Relaxed structures from a DFT study of the reaction PH2C(CH3)3(g) → PHC(CH3)3* + H* (dissociative adsorption; PHC(CH3)3 goes to the Al atom and H to the Sb atom) at two bonded surface atoms (bare Al and bare Sb) on clean AlSb(110)

They can include metastable forms and reference structures, such as a clean host or a free molecule. Learned potentials proposed many of the starting structures, and made any amorphous part.

A slab (Al30C4H23PSb30), relaxed in r2SCAN+rVV10 with the first 24 atoms held:
88
Lattice="13.0637 0 0 0 12.3166 0 0 0 27.5" pbc="T T F"
H 2.177 3.626 6
H 6.532 3.626 6
H 10.886 3.626 6
H 2.177 9.784 6
H 6.532 9.784 6
H 10.886 9.784 6
H 0 0.912 6.114
H 4.355 0.912 6.114
H 8.709 0.912 6.114
H 0 7.071 6.114
H 4.355 7.071 6.114
H 8.709 7.071 6.114
Al 0 0 7.404
Al 4.355 0 7.404
Al 8.709 0 7.404
Sb 2.177 4.619 7.404
Sb 6.532 4.619 7.404
Sb 10.886 4.619 7.404
Al 0 6.158 7.404
Al 4.355 6.158 7.404
Al 8.709 6.158 7.404
Sb 2.177 10.777 7.404
Sb 6.532 10.777 7.404
Sb 10.886 10.777 7.404
Al 6.532 3.003 9.549
Al 2.18 9.158 9.547
Al 6.527 9.158 9.548
Al 10.886 9.157 9.545
Sb 4.353 1.466 9.604
Sb 8.708 1.463 9.606
Sb 13.062 1.464 9.604
Al 2.175 3.004 9.551
Al 10.885 3.005 9.551
Sb 0 7.623 9.607
Sb 4.354 7.616 9.611
Sb 8.707 7.624 9.605
Al 4.352 12.228 11.748
Al 8.707 12.218 11.746
Al 13.058 12.22 11.744
Sb 2.175 4.525 11.758
Sb 6.532 4.528 11.753
Sb 10.886 4.532 11.757
Al 0.002 6.079 11.76
Al 4.352 6.073 11.766
Al 8.706 6.08 11.757
Sb 2.176 10.674 11.758
Sb 6.526 10.672 11.762
Sb 10.884 10.667 11.759
Sb 4.352 1.506 13.898
Sb 8.708 1.494 13.894
Sb 13.058 1.492 13.892
Sb 0.006 7.638 13.942
Sb 4.349 7.601 13.944
Sb 8.7 7.64 13.936
Al 2.167 3.044 14.008
Al 6.535 3.048 14
Al 10.884 3.042 14
Al 2.196 9.182 14.006
Al 6.507 9.178 14.011
Al 10.886 9.183 14.012
Al 0.009 5.582 15.598
Al 8.699 5.59 15.594
Al 4.358 11.798 15.562
Al 8.738 11.791 15.565
Al 13.046 11.79 15.563
Al 4.347 5.785 15.901
Sb 6.532 4.309 16.344
Sb 2.171 10.538 16.334
Sb 6.548 10.542 16.337
Sb 2.169 4.295 16.355
Sb 10.882 4.32 16.359
Sb 10.891 10.496 16.362
H 4.866 8.52 17.656
P 4.187 7.291 17.823
H 2.865 7.765 17.955
H 6.525 5.87 18.98
H 4.293 4.686 19.249
H 6.672 7.598 19.346
C 6.166 6.672 19.627
C 4.643 6.817 19.559
H 2.87 5.568 19.819
C 3.956 5.494 19.902
H 4.647 8.886 20.252
C 4.178 7.932 20.499
H 3.095 8.061 20.468
H 6.452 6.429 20.654
H 4.198 5.222 20.933
H 4.459 7.673 21.524

A slab (Al30C4H23PSb30), relaxed in r2SCAN+rVV10 with the first 24 atoms held:
88
Lattice="13.0637 0 0 0 12.3166 0 0 0 27.5" pbc="T T F"
H 2.177 3.626 6
H 6.532 3.626 6
H 10.886 3.626 6
H 2.177 9.784 6
H 6.532 9.784 6
H 10.886 9.784 6
H 0 0.912 6.114
H 4.355 0.912 6.114
H 8.709 0.912 6.114
H 0 7.071 6.114
H 4.355 7.071 6.114
H 8.709 7.071 6.114
Al 0 0 7.404
Al 4.355 0 7.404
Al 8.709 0 7.404
Sb 2.177 4.619 7.404
Sb 6.532 4.619 7.404
Sb 10.886 4.619 7.404
Al 0 6.158 7.404
Al 4.355 6.158 7.404
Al 8.709 6.158 7.404
Sb 2.177 10.777 7.404
Sb 6.532 10.777 7.404
Sb 10.886 10.777 7.404
Al 2.177 3.004 9.546
Al 2.184 9.157 9.547
Al 6.527 9.155 9.542
Al 10.884 9.157 9.545
Sb 0 1.463 9.605
Sb 4.355 1.466 9.603
Sb 8.709 1.467 9.603
Al 6.531 3.007 9.552
Al 10.887 3.004 9.55
Sb 0.001 7.627 9.603
Sb 4.355 7.612 9.621
Sb 8.708 7.621 9.607
Sb 2.177 4.533 11.744
Sb 6.529 10.672 11.749
Al 4.355 12.227 11.745
Al 8.708 12.223 11.742
Al 13.058 12.216 11.744
Sb 6.531 4.528 11.76
Sb 10.892 4.532 11.755
Al 0.003 6.084 11.754
Al 4.356 6.08 11.791
Al 8.709 6.076 11.76
Sb 2.178 10.673 11.759
Sb 10.881 10.667 11.758
Sb 4.352 1.505 13.893
Sb 8.713 1.506 13.885
Sb 13.061 1.478 13.898
Sb 0.006 7.642 13.935
Sb 8.701 7.637 13.938
Al 2.166 3.037 13.973
Al 6.532 3.05 14.01
Al 10.893 3.041 13.997
Sb 4.354 7.616 13.978
Al 2.196 9.185 14.011
Al 6.516 9.185 13.995
Al 10.885 9.183 14.013
Al 8.751 11.8 15.545
Al 8.69 5.588 15.598
Al 13.058 5.584 15.583
Al 0.004 11.774 15.575
Al 4.356 11.795 15.555
Al 4.344 5.803 15.921
Sb 2.154 4.284 16.316
Sb 6.561 10.555 16.301
Sb 6.525 4.309 16.357
Sb 10.877 4.32 16.356
Sb 2.188 10.51 16.352
Sb 10.894 10.498 16.36
H 6.739 7.816 18.078
P 4.037 6.59 18.251
H 4.717 9.431 18.403
H 2.732 7.053 18.529
H 3.957 5.331 18.879
H 6.867 6.365 19.091
C 6.548 7.41 19.073
C 4.635 9.018 19.409
C 5.077 7.557 19.465
H 3.603 9.136 19.746
H 7.166 7.966 19.784
H 5.281 9.613 20.061
H 5.176 5.955 20.944
C 4.839 6.99 20.866
H 3.785 7.035 21.147
H 5.404 7.585 21.59

A slab (Al30C4H23PSb30), relaxed in r2SCAN+rVV10 with the first 24 atoms held:
88
Lattice="13.0637 0 0 0 12.3166 0 0 0 27.5" pbc="T T F"
H 2.177 3.626 6
H 6.532 3.626 6
H 10.886 3.626 6
H 2.177 9.784 6
H 6.532 9.784 6
H 10.886 9.784 6
H 0 0.912 6.114
H 4.355 0.912 6.114
H 8.709 0.912 6.114
H 0 7.071 6.114
H 4.355 7.071 6.114
H 8.709 7.071 6.114
Al 0 0 7.404
Al 4.355 0 7.404
Al 8.709 0 7.404
Sb 2.177 4.619 7.404
Sb 6.532 4.619 7.404
Sb 10.886 4.619 7.404
Al 0 6.158 7.404
Al 4.355 6.158 7.404
Al 8.709 6.158 7.404
Sb 2.177 10.777 7.404
Sb 6.532 10.777 7.404
Sb 10.886 10.777 7.404
Al 2.178 3.001 9.54
Al 10.889 3.003 9.55
Al 2.186 9.158 9.549
Al 6.526 9.154 9.541
Al 10.881 9.156 9.543
Sb 0.001 1.46 9.607
Sb 4.355 1.465 9.603
Sb 8.708 1.467 9.603
Al 6.53 3.008 9.555
Sb 0.001 7.632 9.6
Sb 4.355 7.61 9.624
Sb 8.706 7.62 9.606
Sb 2.177 4.54 11.728
Sb 6.528 10.668 11.748
Al 4.357 12.225 11.745
Al 8.704 12.223 11.742
Al 13.056 12.205 11.741
Sb 6.532 4.531 11.765
Sb 10.895 4.536 11.751
Al 0.004 6.09 11.751
Al 4.357 6.084 11.801
Al 8.71 6.077 11.761
Sb 2.182 10.667 11.768
Sb 10.876 10.664 11.757
Sb 4.352 1.514 13.885
Sb 8.712 1.517 13.878
Sb 13.057 1.473 13.889
Al 2.156 3.033 13.94
Sb 0.007 7.644 13.937
Sb 8.7 7.635 13.942
Al 10.894 3.043 13.991
Al 6.531 3.061 14.021
Sb 4.357 7.599 14.006
Al 2.204 9.179 14.024
Al 6.514 9.181 13.997
Al 10.884 9.182 14.013
Al 4.362 11.81 15.548
Al 8.762 11.81 15.533
Al 8.682 5.586 15.605
Al 13.047 5.574 15.57
Al 0.011 11.778 15.577
Al 4.343 5.782 15.962
Sb 2.138 4.262 16.283
Sb 6.568 10.575 16.284
Sb 6.526 4.3 16.387
Sb 10.87 4.313 16.355
Sb 2.201 10.525 16.359
Sb 10.899 10.503 16.357
P 3.815 6.683 18.23
H 2.682 7.526 18.175
H 5.989 8.734 18.505
H 3.228 5.557 18.842
H 6.625 6.36 19.094
H 4.476 9.439 19.075
C 5.288 8.756 19.339
C 4.776 7.363 19.677
C 5.943 6.41 19.945
H 5.601 5.397 20.167
H 5.811 9.171 20.205
H 2.99 8.082 20.702
H 6.507 6.772 20.809
C 3.835 7.415 20.881
H 3.448 6.427 21.14
H 4.388 7.797 21.745
